Simulation summary

The initial uptake of bis(tert-butylimido)bis(dimethylamido)molybdenum after the inhibitor butylphosphonic acid (100 Pa; a layer with a one-molecule gap in each cell wherever it stays) on bare TiN(100) vs. amorphous SiO2 (4.1 OH nm⁻²) (precursor pressure of 10 Pa) was studied in transition-state theory on r2SCAN+rVV10 (no better than guessing on published processes) (remark: this method missed its lab check on sticking probabilities; first steps on ideal surfaces, not a film's selectivity; one patch of a glass that a learned potential made; the slab has a lower form; this approach missed its lab check on selectivity; uptake on SiO2 is rough; uptake on TiN(100) may be too low), where its log10 of the uptake rate ratio, TiN(100) versus SiO2, 150 °C equals -47.9, its log10 of the uptake rate ratio, TiN(100) versus SiO2, 250 °C equals -38.6 and its log10 of the uptake rate ratio, TiN(100) versus SiO2, 350 °C equals -32.3.